compound, symmetry, theory, vt (polycrystal) [km s⁻¹], elastic-constant Debye temperature TD [K]
Fe₈Co₂SnSi, I4/mmm, PBEsol, 3.223, 476.0